## H-covered GaN(0001)-2×2 with N adatoms, neutral Ca atom on Ga's site, 1.05 nm² cell
r2SCAN+rVV10 results
remark: the polar slab has an unscreened field
mean length of the Ca atom's bonds to the host (in the top atomic layer (a site that bears an adatom)): 2.36 Å
mean length of the Ca atom's bonds to the host (in the third atomic layer): 2.33 Å
mean length of the Ca atom's bonds to the host (in the fifth atomic layer): 2.23 Å